DFT results

compound & symmetry & method & density [g/cm³] & energy above competing phases [meV/atom] & cohesive energy [eV/atom] & states at Fermi level [per eV per atom] \\
\hline
CuHgSe2 & P21/c & r²SCAN & 7.87 & 112 & 2.47 & 0.03 \\